First-principles data

formula, symmetry, method, result
Cu4Pt5Co, "P4/mmm, No. 123", r²SCAN+SOC, anisotropy constant K 2.09 MJ/m³; MAE 1.8 meV per magnetic atom; magnetocrystalline anisotropy field μ₀H_A 21 T; magnetic hardness parameter √(K/(μ₀M_s²)) 6.58; upper limit of the energy product 12 kJ/m³
LaFe4Zn8, I4/mmm, r²SCAN+SOC, anisotropy constant K -0.61 MJ/m³; MAE -0.19 meV per magnetic atom
MnMg5O6, "C2/m, No. 12", r²SCAN+SOC, anisotropy constant K 0.0033 MJ/m³; MAE 0.0024 meV per magnetic atom
Co4Mn3Sb, "I4/mmm, No. 139", r²SCAN+SOC, anisotropy constant K 0.094 MJ/m³; MAE 0.0083 meV per magnetic atom; magnetocrystalline anisotropy field μ₀H_A 0.14 T; magnetic hardness parameter √(K/(μ₀M_s²)) 0.21; upper limit of the energy product 171 kJ/m³
PtCo2, "C2/m, No. 12", r²SCAN+SOC, anisotropy constant K 1.21 MJ/m³; MAE 0.14 meV per magnetic atom; magnetocrystalline anisotropy field μ₀H_A 2.3 T; magnetic hardness parameter √(K/(μ₀M_s²)) 0.92; upper limit of the energy product 362 kJ/m³
AlPtRuMn, "F-43m, No. 216", r²SCAN+SOC, anisotropy constant K 0.34 MJ/m³; MAE 0.12 meV per magnetic atom
PtCoNb2, "P4/mmm, No. 123", r²SCAN+SOC, anisotropy constant K -1.46 MJ/m³; MAE -0.56 meV per magnetic atom
Fe2Sb3Te, Pm, r²SCAN+SOC, anisotropy constant K 0.45 MJ/m³; MAE 0.18 meV per magnetic atom
PdCo5Ti6, "Immm, No. 71", r²SCAN+SOC, anisotropy constant K 0.010 MJ/m³; MAE 0.0021 meV per magnetic atom
GaFe8Ti2Mg, "R3m, No. 160", r²SCAN+SOC, anisotropy constant K -0.0024 MJ/m³; MAE -0.0002 meV per magnetic atom
MnCr3Ti2, "R-3m, No. 166", r²SCAN+SOC, anisotropy constant K -0.030 MJ/m³; MAE -0.015 meV per magnetic atom
GaAu3Mn, "Cmcm, No. 63", r²SCAN+SOC, anisotropy constant K 0.12 MJ/m³; MAE 0.064 meV per magnetic atom
Co3ScB2, "P6/mmm, No. 191", r²SCAN+SOC, anisotropy constant K 0.11 MJ/m³; MAE 0.014 meV per magnetic atom
SnAu4Mn, "P4/mmm, No. 123", r²SCAN+SOC, anisotropy constant K -0.20 MJ/m³; MAE -0.14 meV per magnetic atom
PtNiCo14, "Amm2, No. 38", r²SCAN+SOC, anisotropy constant K 1.32 MJ/m³; MAE 0.097 meV per magnetic atom; magnetocrystalline anisotropy field μ₀H_A 1.9 T; magnetic hardness parameter √(K/(μ₀M_s²)) 0.74; upper limit of the energy product 609 kJ/m³
AlRu3Y2, "P63/mmc, No. 194", r²SCAN+SOC, anisotropy constant K 1.25 MJ/m³; MAE 0.28 meV per magnetic atom; magnetocrystalline anisotropy field μ₀H_A 14 T; magnetic hardness parameter √(K/(μ₀M_s²)) 5.47; upper limit of the energy product 10 kJ/m³
Al2AuIr2CoTi2, "P-4m2, No. 115", r²SCAN+SOC, anisotropy constant K 0.81 MJ/m³; MAE 0.59 meV per magnetic atom
Pt3Pd12Rh, "P4/mmm, No. 123", r²SCAN+SOC, anisotropy constant K 0.90 MJ/m³; MAE 1.3 meV per magnetic atom; magnetocrystalline anisotropy field μ₀H_A 7.0 T; magnetic hardness parameter √(K/(μ₀M_s²)) 3.30; upper limit of the energy product 21 kJ/m³
CrAl2O5, "Cmcm, No. 63", r²SCAN+SOC, anisotropy constant K 0.067 MJ/m³; MAE 0.033 meV per magnetic atom
PtNi12Co3, "P4/mmm, No. 123", r²SCAN+SOC, anisotropy constant K -0.99 MJ/m³; MAE -0.072 meV per magnetic atom
AlPt6Mo, "P4/mmm, No. 123", r²SCAN+SOC, anisotropy constant K -0.42 MJ/m³; MAE -0.31 meV per magnetic atom
ZnPtPdNi, "I-4m2, No. 119", r²SCAN+SOC, anisotropy constant K 1.55 MJ/m³; MAE 0.52 meV per magnetic atom; magnetocrystalline anisotropy field μ₀H_A 14 T; magnetic hardness parameter √(K/(μ₀M_s²)) 4.92; upper limit of the energy product 16 kJ/m³
Sr2CrSbO6, C2/m, r²SCAN+SOC, anisotropy constant K 0.0008 MJ/m³
Rh2MnMo, "I4/mmm, No. 139", r²SCAN+SOC, anisotropy constant K 0.50 MJ/m³; MAE 0.18 meV per magnetic atom